When the (100) surface of TaRh2 (space group Cmmm) (7.8 Å film) is calculated with DFT-PBEsol, the surface energy is 3.03 J/m2.
We ran DFT-PBEsol on strontium silver chromium selenide (SrAgCrSe3) (space group P21/m) and found that its largest spin moment on one atom is 2.910 μB.
We ran DFT-r2SCAN on a neutral vanadium antisite on the silver site in silver vanadium fluoride (AgVF6) (space group P42/mcm) (32 atoms/cell) and found that its net spin moment of the cell is 4 μB.
We ran DFT-r2SCAN on a neutral vacant selenium site (Va_Se) (next to 1 Mg, 3 Pb and 2 Sn) in magnesium lead tin selenide (MgPb2SnSe4) (space group P-1) (32 atoms per supercell, pure elements as reference) and found that its defect formation energy is 2.52 eV.
When copper at the molybdenum position (Cu_Mo) in D019 MoCo3 (dopant: Cu, 16.7%) is calculated with DFT-PBEsol, the lattice constant a is 5.029 Å, the lattice constant c is 4.029 Å, the mean distance from the doped site to its 12 nearest neighbours is 2.503 Å and the change in volume per atom is -0.428 %.
We ran r2SCAN+SOC on the (100) surface plane of lanthanum palladium phosphide (La2Pd4P3) (space group I-4m2) (film thickness 8.3 Å) and found that its density of states within about 0.2 eV of the Fermi level is 0.501 states/eV per atom.
When a neutral hafnium antisite on the cobalt site (Hf_Co) in Hf-Co-In compound HfCoIn5 (space group P4/mmm) (28 atoms/cell) is calculated with DFT-PBEsol, the density of states within about 0.4 eV of the Fermi level is 0.554 states/eV per atom.
We ran DFT-PBEsol on Rh substituting for Be in BeO (space group P42/mnm) (1 in 16) (remark: doubtful: two programs disagree under PBEsol) and found that its largest spin moment on one atom is 2.026 μB.
When the (010) surface plane of lithium barium zirconium sulfide (Li2Ba2ZrS5) (space group C2/m) (film thickness 4.0 Å) is calculated with DFT-r2SCAN, the electron affinity is 2.63 eV.
We ran RS-DDH on a neutral vacant fluorine site (Va_F) in K4H3F (space group I4/mmm) (32 atoms/cell) and found that its calculated widest gap near the Fermi level is 3.046 eV, its calculated gap between filled and empty levels is 2.580 eV, its net spin moment of the cell is 1 μB and its largest spin moment on one atom is 0.014 μB.
We ran MEAM (force field) on the (110) surface of CrMn2Ni (space group P4/mmm) (6.1 Å film) and found that its surface energy is 1.70 J/m2.
When a neutral vacant tin site (Va_Sn) (site 6 of 8) in Au-Cu-Sn compound Au3Cu5Sn8 (space group P3m1) (48 atoms/cell) is calculated with DFT-PBEsol, the density of states within about 0.4 eV of the Fermi level is 0.352 states/eV per atom.